Computed values

Q: What does HSE06-D3//r²SCAN+rVV10 give for ZrCp(NMe2)3 adsorbed on hydroxylated rutile SnO2(110), with 4.7 terminal OH and 4.7 bridging OH per nm² (adsorbed as the whole molecule, 0.78 per square nanometre) (remark: not checked against measurements; the gap nearly closes, so it's sensitive to the cell and method; depends on the slab's thickness; at best metastable, as a reacted form is lower in r2SCAN+rVV10)?
A: The adsorbate binding energy E_b (more negative = stronger binding) is -1.02 eV.

Q: What does r²SCAN on r²SCAN+rVV10 geometries give for a Si atom (in C7H20NSi, which has no bond to the surface; bonded to 3 C and N) of reacted SiMe3(NEt2) (turned into C7H20NSi (with H from the slab, with no bond to the surface)) on hydroxylated anatase TiO2(001), with 4.7 terminal OH per nm² (coverage 0.78 per nm²) (remark: the real surface's full reconstruction is left out; other products may be lower)?
A: The ground-state q_Bader(Si) is 2.83 e, the Bader charge of Si with the core hole (hole charge included) is 1.97 e and the increase in the adsorbate's Bader electron population with the core hole (an overestimate of the charge transfer) is 0.07.

Q: What does DFT (r2SCAN) give for an O atom (bonded to 2 In and 1 Zn; 3.13 Å from the defect) at an O vacancy with one H 2.6 Å away (charge -1; as H on metal; the missing O was bonded to 3 In and 1 Zn; the metals nearest to the vacant site are Ga at 1.7 Å, In at 1.7 Å, In at 2.5 Å, In at 2.9 Å and Zn at 3.2 Å) in amorphous In-Ga-Zn oxide (In:Ga:Zn = 4:1:1) (remark: not checked against measurements; a learned potential made the glass; metals trap two of the electrons, and in HSE06 such forms are almost never as stable as charge +1; without the cell's charged background, about 0.2 eV higher per unit of positive charge; with the core hole its sign may differ)?
A: The initial-state O 1s core-level binding energy shift relative to the O average in the defect-free film is 0.04 eV and the initial-state O 1s core-level binding energy shift relative to the same atom in the defect-free structure is 0.16 eV.

Q: What does RPBE give for TiAl3 intermetallic (space group I4/mmm) (D0₂₂, ideal tension in [001], relaxed transverse and shear stresses)?
A: The true stress at 1% elongation is 1.89 GPa, the true stress at 2.5% elongation is 4.63 GPa, the true stress at 5% elongation is 8.80 GPa, the true stress at 7.5% elongation is 12.4 GPa, the true stress at 10% elongation is 15.4 GPa and the true stress at 12.5% elongation is 17.8 GPa.

Task: estimate the r²SCAN-D4//ωB97X-D3(BJ) result for the gas-phase formation of Ti(OH)3I and HI from Ti(OH)2I2 and H2O by protonolysis (remark: the same calculation in ωB97M-V missed its lab check on transition metals' reaction enthalpies).
Answer: enthalpy of reaction at 298 K 9.3 kJ mol⁻¹

Task: estimate the DD-r²SCAN result for the Ga–Y complex (Ga_Al–Y_Al) in alpha-Al2O3 (space group R-3c) (minimum-energy configuration at every charge state) (remark: not checked against measurements).
Answer: lowest of the three principal elastic dipole components, charge -2, Fermi level pinned to the VBM (positive = lattice dilation) 32.8 eV, middle eigenvalue of the elastic dipole tensor, charge state -2, E_F at the valence band maximum (positive for lattice expansion) 61.0 eV and largest elastic dipole eigenvalue at charge -2, Fermi energy at the valence-band maximum (positive if the lattice expands) 61.0 eV

Q: What does LAK on r²SCAN geometries give for an In atom (bonded to 6 O; 3.86 Å from the defect) at interstitial H (charge -1; as H on metal; nearest metals In at 1.8 Å, Zn at 1.9 Å, In at 2.8 Å, Zn at 2.9 Å and In at 2.9 Å) in amorphous oxide of In and Zn in the atomic ratio 5:1 (remark: such values missed their lab check, which had only other elements; a learned potential made the glass; usually not the lowest form at this charge)?
A: The ¹¹⁵In quadrupolar coupling constant C_Q is -227 MHz.

Q: What does binary-encounter-Bethe (BEB) theory on G0W0 levels//ωB97X-D3(BJ) give for gaseous SiHFClI (name: chlorofluoroiodosilane) (remark: not checked against measurements)?
A: The total electron-impact ionization cross section at 100 eV is 11.8 Å², the total electron-impact ionization cross section at 200 eV is 9.11 Å², the total electron-impact ionization cross section at 500 eV is 5.26 Å² and the total electron-impact ionization cross section at 1000 eV is 3.17 Å².